DFT results

crystal, symmetry, theory, remark, formation energy from the elements [eV atom⁻¹]
BaSrBi, Imm2, GGA-PBEsol, -, -0.80
Hf4NbC5, R-3m, PW91, doubtful: it includes the strain energy of another functional's geometry, -0.95